crystal; space group; system; experiment; theory; remark; result
hexagonal Ti6BePb2; P-62m, #189; -; -; r2SCAN meta-GGA; the magnetic order is undecided; "largest atomic moment 0.42 μB; magnetisation 0.01 T; size of the spin polarisation at Fermi level 5 %; lead of parallel spins over the best other order -3.6 meV per magnetic atom"
Y2(CO3)2(SO4); C2; wavelength: 1064; -; crystal optics for second-harmonic generation (r2SCAN's bands, shifted to HSE06's gap); -; "walk-off of the best phase-matched direction at 1064 nm 2.9 degrees; birefringence at 1064 nm 0.118; shortest phase-matched harmonic 190 nm"
tetragonal BiSI; P4/mmm, #123; -; -; r2SCAN+D4; -; net magnetic moment 0.00 μB per atom
rocksalt TiN; -; -; -; r2SCAN meta-GGA; -; harmonic heat capacity per volume at 298 K by r2SCAN 3.21 MJ/(m³·K)
Ba2As2O7; C2; -; -; r2SCAN meta-GGA; without LO-TO splitting; highest zone-center phonon frequency 878 cm⁻¹
monoclinic GaSb(PO4)2; C2, #5; -; -; DD-r2SCANH with spin-orbit coupling; -; computed band gap 7.37 eV
monoclinic ScTh2TaO8; P2, #3; -; -; r2SCAN meta-GGA; -; net magnetic moment 0.00 μB per atom
tetragonal CsAu2Bi; P4/nmm, #129; -; -; r2SCAN+rVV10; -; "density 8.95 g/cm³; energy above competing phases 122 meV/atom; cohesive energy 2.94 eV/atom"
cubic Sr2TaTcO6; Fm-3m, #225; -; -; r2SCAN meta-GGA; -; "largest atomic moment 1.23 μB; magnetisation 0.18 T; size of the spin polarisation at Fermi level 100 %; lead of parallel spins over the best other order 119 meV per magnetic atom"
In2IBr; Amm2; -; -; r2SCAN+rVV10; -; mean electron effective mass 0.25 electron masses
monoclinic Y2TiSiO7; P2_1, #4; -; -; r2SCAN meta-GGA; -; "density 4.02 g/cm³; cohesive energy 6.95 eV/atom"
K4P2S6; C2/m; -; -; DFT-LDA; -; "depth of absorption at 30.4 nm by TDDFT 84.9 nm; depth of absorption at 58.4 nm by TDDFT 17.1 nm; reflectance at 30.4 nm by TDDFT 0.37 %; reflectance at 58.4 nm by TDDFT 2.9 %; depth of absorption at 30.4 nm over that at 58.4 nm 5.0"
RbScO2; P63/mmc; -; -; HSE06 hybrid DFT; -; computed band gap 5.10 eV
tetragonal YCuAs2; P4/nmm, #129; -; -; r2SCAN+rVV10; -; formation energy -0.96 eV per atom
YZrNbH3; P4/nmm; -; -; r2SCAN meta-GGA; -; volume 13.0 Å³ per atom
CdGeP2 chalcopyrite; -; -; band gap = 1.8 eV (0 K); HSE06 hybrid DFT; -; computed band gap 1.67 eV